First-principles data

## Zr7LaSr8O24 (#2), (20-1) slab
r2SCAN results
surface energy: 1.1 J/m²

## Ca7CdO16 (#1), (01-1) slab
r2SCAN results
surface energy: 0.8 J/m²

## Ta6CN2 (#162), (20-21) slab
r2SCAN results
surface energy: 3.1 J/m²

## MgCdTe2 (R3m), (11-20) surface
r2SCAN results
surface energy: 0.3 J/m²

## Hf2Sb3Te (#8), (10-1) slab
r2SCAN+rVV10 results
surface energy: 0.9 J/m²

## SnCaTeO6 (#149), (0001) slab
r2SCAN results
remark: may be polar
surface energy: 2.1 J/m²

## WSc3O7 (#20), (011) slab
r2SCAN results
surface energy: 0.8 J/m²

## Zr3AlN (Cmcm), (011) surface
r2SCAN+rVV10 results
surface energy: 2.1 J/m²

## CaLa2SnO6 (R-3), (10-14) surface
r2SCAN results
remark: perhaps lowered by a distortion
surface energy: 1.0 J/m²

## AlV4C3 MAX phase (#194), (10-10) slab
r2SCAN results
surface energy: 2.1 J/m²

## Cd4BeSe5 (I-4), (310) surface
r2SCAN+rVV10 results
surface energy: 0.6 J/m²

## Ti (#213), (211) slab
r2SCAN results
surface energy: 2.0 J/m²
measured: Ti (P63/mmc): mean surface energy 1.7 J/m²